crystal; symmetry; system; method; remark; result; measured
digallium trisulfide (Ga2S3); R-3m; at 4.5 GPa; M08-SO; -; calculated VBM–CBM gap 2.84 eV; Ga2S3 (Cc) at ambient pressure: band gap = 3.2 eV
CsUTiTe5; Pmma; +1.6% (001) biaxial strain; DFT-HSE06; -; total magnetic moment per atom 0.31 μB/atom; -
ZrMo2SiC4; P3m1; -; TM; -; mean density of states in a window of roughly ±0.2 eV centred on EF 0.341 states/eV per atom; -
Pt5Ag3; Amm2; -1% (001) biaxial strain; DFT-PBEsol; -; average volume per atom 15.4 A^3/atom; -
BaMoBiO6; P312; at the lattice parameters of BaMoSbO6; DFT-HSE06; -; calculated VBM–CBM gap 0.00 eV; -
LiGe2P3; Imm2; -; DFT-PBEsol; without LO-TO splitting; top zone-centre optical mode 464 cm-1; -
AgGa4AlSe8; P-42m; -; DFT-PBEsol; -; CBM effective mass 0.12 mₑ; -
Cu4CoAl5; P4/mmm; -; DFT-r2SCAN; -; total magnetic moment per atom 0.08 μB/atom; -
ordered HgSn0.5Ge0.5P2; I-4; -; DFT-r2SCAN; -; "arithmetic mean of the Voigt and Reuss shear moduli 36.35 GPa; E_VRH 92.96 GPa; elastic stiffness coefficient c11 102.2 GPa; elastic stiffness coefficient c12 52.71 GPa; elastic stiffness coefficient c13 55.23 GPa"; -
Ru3Ga2B2; Cmmm; at the lattice parameters of Ru3Al2B2; DFT-HSE06; -; calculated VBM–CBM gap 0.00 eV; -
cobalt(III) oxyfluoride (CoOF); P41212; ↑↑↓↓; DFT-PBEsol; -; total magnetic moment per atom 0.00 μB/atom; -
Ba2MgZnN; P4/mmm; -; SCAN+rVV10; -; average volume per atom 27.1 A^3/atom; -
RuSi2; P4/mmm; -; DFT-r2SCAN; -; formation enthalpy -0.40 eV per atom; RuSi2 (phase not stated): formation enthalpy = -16 kcal/mol (298 K)
TlSeS; P21/c; at 3 GPa; HSE06+D3(BJ); -; calculated minimum direct band gap 1.324 eV; -
VZnCd2In3; C2/m; -; SOGGA; -; mean density of states in a window of roughly ±0.2 eV centred on EF 0.380 states/eV per atom; -
Al6Si5; R-3c; -; DFT-PBEsol; -; "direction-averaged hole mass mh (harmonic mean) 0.342 mₑ; arithmetic mean of the Voigt and Reuss shear moduli 42.88 GPa; E_VRH 109.2 GPa; elastic stiffness coefficient c11 133.2 GPa; elastic stiffness coefficient c12 49.95 GPa"; -